Computed values

When an orthorhombic PdRh2La2(100) slab (Immm) (4.6 Å thick film) is calculated with r2SCAN meta-GGA, the γ_surf is 1.12 J m⁻².

We ran GGA-PBEsol on the (110) surface of Nb3Ru4Al (P4/mmm) (4.3 Å film) and found that its work function φ is 4.57 eV.

When orthorhombic SiAs2 is calculated with HISS, the calculated E_g^dir is 2.036 eV.

We ran BLYP on the neutral point defect Ga_In in a sheet of Ga3InSe3S (32 atoms/cell) and found that its valence band maximum below the vacuum level is 5.58 eV.

When Ni12AlAgCu2 (P-1) is calculated with HSE06 hybrid DFT (remark: doubtful: it includes the strain energy of another functional's geometry), the formation energy from the elements is -0.06 eV per atom.

When the neutral point defect Ge_Sn in tetragonal SnYb2Ge2 (P4/mbm) (30 atoms/cell) is calculated with r2SCAN meta-GGA (remark: doubtful: the average over energy may be far from the value at the Fermi level itself, and can even change the other way), the N(E) within ~0.4 eV of E_F is 4.339 states/eV per atom.

We ran r2SCAN+SOC on an orthorhombic ZnCu2Y(100) slab (Pnma) (10.2 Å thick film) and found that its N(E) within ~0.2 eV of E_F is 0.417 states/eV per atom.

When a 2D form of TiHf4SSe9 is calculated with HISS, the electron affinity is 4.98 eV.

When the neutral point defect Pd_Zn (14-fold site) in tetragonal SnGaZn2Pd4 (P4/mmm) (32 atoms/cell) is calculated with GGA-PBEsol (remark: doubtful: the average over energy may be far from the value at the Fermi level itself, and can even change the other way), the N(E) within ~0.4 eV of E_F is 0.373 states/eV per atom.

When TaCo6Al (P4/mmm) is calculated with GGA-PBEsol, the total magnetic moment per atom is 0.61 μB per atom.

We ran DFT-LDA on the neutral point defect S_Tl (6-fold site) in shandite-type Tl2Pd3S2 (28 atoms/cell) and found that its N(E) within ~0.4 eV of E_F is 0.558 states/eV per atom.

When Ti2PtPdGa2 (P-6m2) is calculated with WC, the N(E) within ~0.4 eV of E_F is 0.698 states/eV per atom.

We ran r2SCAN meta-GGA on the (100) surface of CoPd2 (C2/m) (19.4 Å film) and found that its total magnetic moment per atom is 0.92 μB per atom.

We ran DFT-LDA on hexagonal BiInSc4N2 (P-6m2) and found that its N(E) within ~0.4 eV of E_F is 0.497 states/eV per atom.

When a tetragonal TaHfVC3(110) slab (I4mm) (8.8 Å thick film) is calculated with r2SCAN meta-GGA, the average nearest-neighbour interatomic distance is 2.101 Å, the slab thickness between the outermost nuclei is 6.791 Å and the minimum interatomic distance is 1.937 Å.

We ran r2SCAN-L on orthorhombic Ga2Pd8Ge (Immm) (remark: doubtful: it includes the strain energy of another functional's geometry) and found that its formation energy from the elements is -0.43 eV per atom.

When a tetragonal Rh4Ru(001) slab (I4/m) (5.7 Å thick film) is calculated with GGA-PBEsol, the N(E) within ~0.2 eV of E_F is 1.445 states/eV per atom.

When MgZn3Te4 (P3m1) is calculated with r2SCAN meta-GGA, the formation energy from the elements is -0.67 eV per atom.

We ran DD-r2SCANH on the point defect P_N (3-fold site) in orthorhombic Hf3N2O3 (Cmc21) (sublattice concentration 1/8) and found that its calculated largest energy gap near the Fermi level is 3.571 eV and its calculated E_LUMO − E_HOMO is 3.571 eV.

We ran DFT-LDA on a neutral La-on-Ni antisite (next to 3 Ga, 1 La, 3 Ni and 3 Y) in LaYNi4Ga2 (P-6m2) (32-atom cell, from the pure elements) (remark: doubtful: it includes the strain energy of another functional's geometry) and found that its ΔE_f is 1.60 eV.

We ran GGA-PBEsol on Rb2PdF3Cl (Amm2) and found that its lowest Γ-point phonon frequency excluding acoustic modes (imaginary reported as negative) is 66.77 cm⁻¹.

We ran HSE06 hybrid DFT on monoclinic AuAgRb2Cs2P2 (C2) and found that its Voigt–Reuss–Hill shear modulus is 6.88 GPa, its modulus of elasticity (Hill average) is 18.43 GPa, its CsRbAuP–CsRbAgP mixing energy (Ama2 endmembers as reference) is -1.680 meV per atom, its VRH Poisson's ratio is 0.339, its polycrystalline longitudinal elastic wave velocity v_l is 2.390 km/s and its polycrystalline shear wave velocity is 1.180 km/s.

We ran r2SCAN meta-GGA on a trigonal Bi2Ti6N(0001) slab (P-3m1) (4.8 Å thick film) and found that its average nearest-neighbour interatomic distance is 2.271 Å, its slab thickness between the outermost nuclei is 3.295 Å and its minimum interatomic distance is 2.049 Å.

We ran GGA-PBEsol on orthorhombic SnMgKRbTe4 (I222) and found that its polycrystalline longitudinal elastic wave velocity v_l is 2.636 km/s, its polycrystalline shear wave velocity is 1.510 km/s and its θ_D^el is 154.3 K.